We ran N12-SX on the (11-20) surface of Cd2Zn2S3Te (R3m) (6.1 Å film) and found that its ionisation energy is 6.04 eV. When Hf2ZrS4Te2 (C2/m) is calculated with rVV10, the lowest ω_opt(Γ) (< 0 if imaginary) is 50.20 cm-1. When the Al(Sn) defect (next to 2 S and 4 Se) in Ti2Sn3S4Se6 (P1) (1 in 6) is calculated with BEEF-vdW, the computed max. energy gap near E_F is 0.303 eV and the computed highest occupied to lowest unoccupied eigenvalue gap is 0.000 eV. When an atomically thin sheet of InSbS (C2/m) (4 layers) is calculated with optB86b-vdW, the ionisation energy is 5.25 eV. When Ir5Co9 (P3m1) is calculated with AM05 (remark: doubtful), the DOS near E_F (about ±0.4 eV) is 1.186 states/eV per atom, the spin polarisation near the Fermi level is -8.64 % and the largest on-site spin moment is 1.667 Bohr magnetons. We ran r²SCAN on the Va(Yb)^0 defect in YbNiSb half-Heusler (24-atom cell) (remark: 4f moments left out) and found that its spin polarisation near the Fermi level is -19.95 %, its net magnetic moment of the simulation cell (spin only) is 4.44 Bohr magnetons and its largest on-site spin moment is 0.696 Bohr magnetons. We ran MGGAC on CaPb (P4/mmm) (remark: doubtful) and found that its average Fermi velocity is 10.57 10⁵ m/s. When the Va(Ti)^0 defect (next to 1 C and 5 N) in Ti4CrCN4 (C2/m) (30-atom cell, from the pure elements) is calculated with r2SCAN+rVV10 (remark: not the ground state; doubtful: it includes the strain energy of another functional's geometry), the E_f is 4.07 eV.